[r²SCAN+rVV10] HfSiO4 (amorphous), reaction Hf-O + H2O → Hf-OH + H-O of one molecule with one Hf-O bond, at one 2.01 Å bond picked for a low transition state, with the attacked Hf bonded to 6 O, and the leaving O to 1 Si and 1 Hf at an angle of 103° to the bond, in the product (remark: a learned potential made the glass; other bonds change too; the attacked bond doesn't fully break): attacked-Hf Bader charge = 2.64 e, leaving O Bader charge = -1.47 e, atoms-in-molecules (AIM) net charge of the molecule's oxygen = -1.31 e, q_Bader(transferred H) = 0.70 e
[r²SCAN+rVV10] HfO2 (amorphous), reaction Hf-O + H2 → Hf-H + H-O of one molecule with one Hf-O bond, initial state with the molecule next to one 2.35 Å bond chosen for a low-lying saddle point, target Hf bound to 6 O, departing O bound to 3 Hf at 101° and 139° from the bond (remark: a learned potential made the glass): attacked-Hf Bader charge = 2.64 e, leaving O Bader charge = -1.28 e, net Bader charge on the reacting molecule's attacking H = -0.08 e, q_Bader(transferred H) = 0.06 e